Simulation summary

(-111)-oriented monoclinic HfO2 after surface hydroxylation (2.3 × 10¹⁴ terminal and 2.3 × 10¹⁴ bridging OH groups/cm²), surface Hf atom (bonded to 6 O, and to I of the adsorbate; 1.8 Å below the adsorbate-free surface's top heavy atom; one of 2 alike) beside intact adsorbed SiI4, coverage 0.76 × 10¹⁴ cm⁻² by PBEsol ΔSCF on r2SCAN+rVV10 geometries (remark: its lab check passed, but had no case like this; partly dissociated, with a bond stretched by over 18%; its calibration, in a metal, may not carry over; at best metastable, as a reacted form is lower; less sure for a transition metal in a compound) → Hf 4f7/2 core-level binding energy (CLBE, from the surface's pre-adsorption vacuum level, aligned to one measured peak) 21.02 eV